First-principles data

isolated system of one neutral neon atom and one neutral rhodium atom, pair energy minus the sum of the isolated-atom energies, lowest state found / scalar-relativistic PBE0 (remark: not checked against measurements) / interaction energy (0.2 Å apart): 8430.7 eV / interaction energy (0.25 Å apart): 5198.5 eV / interaction energy (0.3 Å apart): 3384.4 eV / interaction energy (0.35 Å apart): 2321.0 eV / interaction energy (0.4 Å apart): 1661.6 eV / interaction energy (0.45 Å apart): 1217.2 eV
single Mo adatom at an Ru-substituted close-packed step of Mo(110), with every second edge atom replaced by Ru / transition-state theory on PBEsol with r2SCAN+rVV10's prefactor (remark: the same calculation in r2SCAN+rVV10 missed its lab check on barriers; the added element's arrangement is assumed) / rate per path of descending the step by a hop (25 °C): 2.3e-08 s⁻¹ / rate per path of descending the step by a hop (100 °C): 0.00024 s⁻¹ / rate per path of descending the step by a hop (250 °C): 9.3 s⁻¹ / rate per path of descending the step by a hop (400 °C): 3200 s⁻¹